Simulation summary

crystal & symmetry & method & result & experiment \\
\hline
LiCaAs & Pnma & an independent-particle absorption spectrum (r²SCAN, shifted to HSE06's gap) & IPA birefringence Δn(0) in the static limit 0.032; polarization anisotropy of the absorption onset 0.39 eV; independent-particle refractive index in the long-wavelength limit 2.78; high-frequency dielectric constant ε$_∞$ in the independent-particle approximation 7.73; photovoltaic efficiency limit for an absorber thickness of 50 nm 6.0 %; computed absorption onset relative to the band gap 0.54 eV & - \\
chalcopyrite copper gallium sulfide & - & an independent-particle absorption spectrum (r²SCAN, shifted to HSE06's gap) & IPA birefringence Δn(0) in the static limit 0.016; polarization anisotropy of the absorption onset 0.13 eV; independent-particle refractive index in the long-wavelength limit 2.58; high-frequency dielectric constant ε$_∞$ in the independent-particle approximation 6.63; computed absorption onset relative to the band gap 0.12 eV & size of the birefringence 0.0057 (ne < no), refractive index 2.67 (chalcopyrite), electronic permittivity 6.15 (298 K) \\
cubic scandium oxide & Ia$\bar{3}$ & r²SCAN with independent particles and HSE06's gap, at long wavelengths & IPA birefringence Δn(0) in the static limit 0.000; independent-particle refractive index in the long-wavelength limit 1.98 & refractive index 1.99 \\
chalcopyrite magnesium silicon arsenide & - & r²SCAN with independent particles and HSE06's gap, at long wavelengths & IPA birefringence Δn(0) in the static limit 0.034; independent-particle refractive index in the long-wavelength limit 2.93 & - \\
stranskiite (CuZn$_2$As$_2$O$_8$) & - & r²SCAN+U with independent particles and r²SCAN+U's gap, at long wavelengths & IPA birefringence Δn(0) in the static limit 0.124; independent-particle refractive index in the long-wavelength limit 1.93 & refractive index 1.795 (stranskiite, at 589 nm, least principal value) \\
BeLi$_2$SiS$_4$ & Pc & r²SCAN+rVV10 with independent particles and HSE06's gap, at long wavelengths & IPA birefringence Δn(0) in the static limit 0.013; independent-particle refractive index in the long-wavelength limit 2.11 & - \\
In$_2$MnF$_6$ & Imma & r²SCAN+rVV10 with independent particles and HSE06's gap, at long wavelengths & IPA birefringence Δn(0) in the static limit 0.047; independent-particle refractive index in the long-wavelength limit 1.57 & - \\
cubic BaZrO3 & Pm-3m & r²SCAN with independent particles and HSE06's gap, at long wavelengths & IPA birefringence Δn(0) in the static limit 0.000; independent-particle refractive index in the long-wavelength limit 2.03 & - \\
TaAg$_3$Te$_2$Se$_2$ & Cmm2 & r²SCAN+rVV10 with independent particles and HSE06's gap, at long wavelengths & IPA birefringence Δn(0) in the static limit 0.066; independent-particle refractive index in the long-wavelength limit 2.60 & - \\
Sr3Y2Ge3O12 & Ia-3d & r²SCAN with independent particles and HSE06's gap, at long wavelengths & IPA birefringence Δn(0) in the static limit 0.000; independent-particle refractive index in the long-wavelength limit 1.78 & - \\
SrY$_2$O$_4$ (strontium yttrium oxide) & Pnma & r²SCAN with independent particles and HSE06's gap, at long wavelengths & IPA birefringence Δn(0) in the static limit 0.034; independent-particle refractive index in the long-wavelength limit 1.91 & - \\
Ga$_2$MgGeN$_4$ & Pmn2$_1$ & r²SCAN with independent particles and G0W0's gap, at long wavelengths & IPA birefringence Δn(0) in the static limit 0.015; independent-particle refractive index in the long-wavelength limit 2.13 & - \\
LaCrO4Cl & C2/m & r²SCAN+U with independent particles and r²SCAN+U's gap, at long wavelengths & IPA birefringence Δn(0) in the static limit 0.182; independent-particle refractive index in the long-wavelength limit 2.14 & - \\
chalcopyrite zinc germanium phosphide & I$\bar{4}$2d & r²SCAN+rVV10 with independent particles and HSE06's gap, at long wavelengths & IPA birefringence Δn(0) in the static limit 0.020; independent-particle refractive index in the long-wavelength limit 3.15 & size of the birefringence 0.04 (chalcopyrite, approximate), refractive index 3.09 (chalcopyrite) \\
Hg$_2$WO$_4$ (mercurous tungstate) & C2/c & r²SCAN with independent particles and HSE06's gap, at long wavelengths & IPA birefringence Δn(0) in the static limit 0.410; independent-particle refractive index in the long-wavelength limit 2.33 & - \\
tetragonal copper chromite & I4$_1$/amd & r²SCAN+U with independent particles and r²SCAN+U's gap, at long wavelengths & IPA birefringence Δn(0) in the static limit 0.127; independent-particle refractive index in the long-wavelength limit 2.83 & - \\
ordered In$_{0.75}$Al$_{0.25}$P & P$\bar{4}$3m & r²SCAN+rVV10 with independent particles and HSE06's gap, at long wavelengths & IPA birefringence Δn(0) in the static limit 0.000; independent-particle refractive index in the long-wavelength limit 2.93 & - \\
ZrHf$_2$N$_4$ & Cmcm & r²SCAN with independent particles and HSE06's gap, at long wavelengths & IPA birefringence Δn(0) in the static limit 0.394; independent-particle refractive index in the long-wavelength limit 3.10 & - \\
VSnO$_4$ & Cmmm & r²SCAN+U with independent particles and r²SCAN+U's gap, at long wavelengths & IPA birefringence Δn(0) in the static limit 0.287; independent-particle refractive index in the long-wavelength limit 2.47 & - \\
CdAg$_2$SiTe$_3$S & P1 & r²SCAN with independent particles and HSE06's gap, at long wavelengths & IPA birefringence Δn(0) in the static limit 0.099; independent-particle refractive index in the long-wavelength limit 2.79 & - \\